Simulation summary

With HSE06 + spin-orbit coupling, we obtain for holes in CaBi2O4 (space group C2/m) a Seebeck coefficient at 600 K (doping 1e+18 per cm³) of 779 μV/K, a Seebeck coefficient at 600 K (doping 1e+19 per cm³) of 580 μV/K, a Seebeck coefficient at 600 K (doping 1e+20 per cm³) of 383 μV/K and a Seebeck coefficient at 600 K (doping 1e+21 per cm³) of 192 μV/K.

With r2SCAN + spin-orbit coupling, we obtain for mobile electrons in lithium bismuth palladium oxide (LiBiPd2O4) (space group No. 129) (remark: The undoped crystal's own electrons and holes change the coefficient by 10 μV/K or more up to 10¹⁸ per cm³ at 600 K and up to 10¹⁹ at 900 K, and the second set's often at heavier doping and lower temperature too. Those values hang on the gap, and on giving electrons and holes the same relaxation time. r2SCAN usually makes a gap too narrow. HSE06 gives these bands a gap of 1.66 eV) a Seebeck coefficient at 600 K (doping 1e+18 per cm³) of -527 μV/K, a Seebeck coefficient at 600 K (doping 1e+19 per cm³) of -359 μV/K, a Seebeck coefficient at 600 K (doping 1e+20 per cm³) of -175 μV/K and a Seebeck coefficient at 600 K (doping 1e+21 per cm³) of -57 μV/K.